{"formula": "MoIr8", "sg": "I4/mmm, #139", "xc": "DFT-PBEsol", "electronic density of states near the Fermi level (within about 0.2 eV) [states/eV per atom]": 0.781, "shear modulus (VRH average) [GPa]": 237.4, "VRH Young's modulus [GPa]": 588.5, "elastic stiffness c11 [GPa]": 716.2, "elastic stiffness c12 [GPa]": 152.4, "elastic stiffness c13 [GPa]": 257.5}
{"formula": "Zr2TaSe6", "sg": "R-3, #148", "xc": "DFT (LDA)", "remark": "doubtful: the average over energy may be far from the value at the Fermi level itself, and can even change the other way", "electronic density of states near the Fermi level (within about 0.2 eV) [states/eV per atom]": 0.418}
{"formula": "Y5PdTe4", "case": "(110)-oriented film, approximately 13 Å thick, indexed in the ordered unit cell, with S on the outermost Te sites", "xc": "DFT (r2SCAN)", "electronic density of states near the Fermi level (within about 0.2 eV) [states/eV per atom]": 0.756}
{"formula": "MgAgSn(110) surface", "sg": "I4/mmm, #139", "case": "slab thickness = 6.8 Å", "xc": "hybrid DFT (HSE06)", "electronic density of states near the Fermi level (within about 0.2 eV) [states/eV per atom]": 0.457}
{"formula": "TaNb4", "sg": "I4/m", "case": "(001) surface, 9.8 Å film", "xc": "DFT (LDA)", "electronic density of states near the Fermi level (within about 0.2 eV) [states/eV per atom]": 0.994}
{"formula": "CaRhSn2", "case": "(001)-oriented film, thickness of about 15 Å, with substitution of the outermost Sn by Pb", "xc": "hybrid DFT (HSE06)", "electronic density of states near the Fermi level (within about 0.2 eV) [states/eV per atom]": 0.395}
{"formula": "ScAuAgGa", "sg": "F-43m", "case": "(110) surface, 4.6 Å film", "xc": "r²SCAN+SOC", "electronic density of states near the Fermi level (within about 0.2 eV) [states/eV per atom]": 0.471}
{"formula": "La2IrAg", "sg": "R-3m", "case": "(11-20) surface, 6.3 Å film", "xc": "SG4", "electronic density of states near the Fermi level (within about 0.2 eV) [states/eV per atom]": 0.706}
{"formula": "VAu3", "sg": "P4/nmm, #129", "xc": "DFT-PBEsol", "electronic density of states near the Fermi level (within about 0.2 eV) [states/eV per atom]": 0.723}
{"formula": "Pt2PdSi4", "sg": "R-3m, #166", "xc": "DFT-PBEsol", "electronic density of states near the Fermi level (within about 0.2 eV) [states/eV per atom]": 0.332, "shear modulus (VRH average) [GPa]": 39.41, "VRH Young's modulus [GPa]": 109.8, "elastic stiffness c11 [GPa]": 210.0, "elastic stiffness c12 [GPa]": 171.6, "elastic stiffness c13 [GPa]": 108.2}
{"formula": "Fe3Ni8(110) surface", "sg": "C2/m, #12", "case": "slab thickness = 9.5 Å", "xc": "hybrid DFT (HSE06)", "remark": "doubtful: the cells may be in different spin or electronic states, so their differences needn't come from the stated change", "electronic density of states near the Fermi level (within about 0.2 eV) [states/eV per atom]": 0.185, "spin polarisation near the Fermi level [%]": 20.73, "maximum local spin moment [Bohr magnetons]": 3.407}
{"formula": "Ti2CrZn(110) surface", "sg": "P4/mmm, #123", "case": "slab thickness = 10.8 Å", "xc": "hybrid DFT (HSE06)", "electronic density of states near the Fermi level (within about 0.2 eV) [states/eV per atom]": 0.790}
{"formula": "Pd3Ni2", "sg": "C2/c", "case": "(110) surface, 8.2 Å film", "xc": "vdW-DF-C09", "electronic density of states near the Fermi level (within about 0.2 eV) [states/eV per atom]": 1.679, "spin polarisation near the Fermi level [%]": -76.35, "maximum local spin moment [Bohr magnetons]": 0.947}
{"formula": "VTeSe4", "sg": "C2/m", "case": "sheet, 4 layers", "xc": "DFT (LDA)", "electronic density of states near the Fermi level (within about 0.2 eV) [states/eV per atom]": 0.512, "spin polarisation near the Fermi level [%]": 85.14, "maximum local spin moment [Bohr magnetons]": 1.194}
{"formula": "Zr4GeC2As", "sg": "P-6m2", "xc": "BEEF-vdW", "electronic density of states near the Fermi level (within about 0.2 eV) [states/eV per atom]": 0.378}
{"formula": "Cu5Al2Si", "sg": "I4/mmm, #139", "xc": "optB86b-vdW", "electronic density of states near the Fermi level (within about 0.2 eV) [states/eV per atom]": 0.278}
{"formula": "ZrTa3Al2C2(11-20) surface", "sg": "P3m1, #156", "case": "slab thickness = 4.7 Å", "xc": "HISS", "electronic density of states near the Fermi level (within about 0.2 eV) [states/eV per atom]": 0.386}
{"formula": "RuO2(001) surface", "sg": "C2/m, #12", "case": "slab thickness = 10.8 Å", "xc": "DFT (r2SCAN)", "electronic density of states near the Fermi level (within about 0.2 eV) [states/eV per atom]": 0.556}
{"formula": "Ca2Mg3Y(110) surface", "sg": "P4/mmm, #123", "case": "slab thickness = 10.8 Å", "xc": "DFT-PBEsol", "electronic density of states near the Fermi level (within about 0.2 eV) [states/eV per atom]": 1.011}
{"formula": "Ba2IrO6(110) surface", "sg": "Fm-3m, #225", "case": "slab thickness = 11.4 Å", "xc": "hybrid DFT (HSE06)", "electronic density of states near the Fermi level (within about 0.2 eV) [states/eV per atom]": 0.503}
{"formula": "ZrCuGe(001) surface", "sg": "P4/nmm, #129", "case": "slab thickness = 20.0 Å", "xc": "BEEF-vdW", "electronic density of states near the Fermi level (within about 0.2 eV) [states/eV per atom]": 0.534}
{"formula": "Hf2Co6B(111) surface", "sg": "Fm-3m, #225", "case": "slab thickness = 17.2 Å", "xc": "N12", "electronic density of states near the Fermi level (within about 0.2 eV) [states/eV per atom]": 0.769, "spin polarisation near the Fermi level [%]": -43.08, "maximum local spin moment [Bohr magnetons]": 0.715}
{"formula": "SrZn", "sg": "Pnma", "case": "(001) surface, 15.5 Å film", "xc": "r²SCAN+D3(BJ)-ATM", "electronic density of states near the Fermi level (within about 0.2 eV) [states/eV per atom]": 0.810}
{"formula": "BaAu3Si(11-20) surface", "sg": "R3m, #160", "case": "slab thickness = 13.5 Å", "xc": "DFT-PBEsol", "remark": "doubtful: the cells may differ in a second way, such as a distortion that only some of them made, so their differences needn't come from the stated change", "electronic density of states near the Fermi level (within about 0.2 eV) [states/eV per atom]": 0.391}